Computed values

crystal  case  theory  remark  adsorption-induced vacuum level shift ΔE$_{vac}$ (relative to the surface without adsorbate) [eV]
SiO$_{2}$ (amorphous, 4.1 surface OH per nm²)  adsorbed atomic S, adsorption density 0.69 nm⁻²  r2SCAN on r2SCAN+rVV10 geometries  one small patch, and a learned potential made the glass; the surface is metastable, as it has a lower form; a bond of the surface opens  -0.02
β-Si$_{3}$N$_{4}$(0001) (6.0 NH$_{2}$/nm², 6.0 NH/nm²)  adsorbed product of the step N-H* + AlCl3 → N-AlCl2* + HCl, adsorption density 0.67 nm⁻²  r2SCAN on r2SCAN+rVV10 geometries  the product may have lower forms  0.90
bare AlN(10-10)  intact adsorbed pyridine, coverage 1.08 per nm²  r2SCAN on r2SCAN+rVV10 geometries  -  -1.59
clean amorphous InGaZnO$_{4}$ surface  intact adsorbed ZnCl2, adsorption density 0.86 nm⁻²  r2SCAN on r2SCAN+rVV10 geometries  one small patch, and a learned potential made the glass  -0.04
clean α-Al$_{2}$O$_{3}$(0001)  reacted Ta(NMe2)5 (split into C8H24N4Ta (on Al and O) and C2H6N (on Al)), adsorption density 0.73 nm⁻²  r2SCAN on r2SCAN+rVV10 geometries  other products may be lower  -0.99
hydroxylated β-Ga$_{2}$O$_{3}$(010) (5.8 terminal OH/nm², 5.8 bridging OH/nm²)  adsorbed product of the step O-H* + Hf(NEtMe)4 → O-Hf(NEtMe)3* + HNEtMe, adsorption density 0.73 nm⁻²  r2SCAN on r2SCAN+rVV10 geometries  the product may have lower forms  0.11
HfO$_{2}$ (amorphous, 6.7 surface OH per nm²)  intact adsorbed SiMe3(OEt), adsorption density 0.84 nm⁻²  r2SCAN on r2SCAN+rVV10 geometries  one small patch, and a learned potential made the glass  -0.38
silicon (100) surface in the 2×1 reconstruction with one chlorine atom bonded to each dimer atom  reacted benzaldehyde (inserted into a surface Si-Si bond), adsorption density 0.85 nm⁻²  r2SCAN on r2SCAN+rVV10 geometries  other products may be lower  -0.37
hydroxyl-covered monoclinic ZrO$_{2}$($\bar{1}$11) with a bridging OH density of 4.5 × 10¹⁴ cm⁻²  adsorbed product of the step O-HfCl3* + H2O → O-HfCl2(OH)* + HCl (earlier: HfCl4 binds at O-H and loses Cl as HCl), adsorption density 0.75 nm⁻²  r2SCAN on r2SCAN+rVV10 geometries  the product may have lower forms  0.93
hydroxylated rutile SnO2(110), with 4.7 terminal OH and 4.7 bridging OH per nm²  adsorbed product of the step O-H* + SiMe3(NMe2) → O-SiMe3* + HNMe2, adsorption density 0.78 nm⁻²  r2SCAN on r2SCAN+rVV10 geometries  the product may have lower forms  -0.11
pristine (10$\bar{1}$0)-oriented slab of wurtzite-phase ZnO  adsorbed product of the step HfCl3* → HfCl2* + Cl* (earlier: HfCl4 dissociates at its bond to Cl), adsorption density 0.75 nm⁻²  r2SCAN on r2SCAN+rVV10 geometries  the product may have lower forms  0.46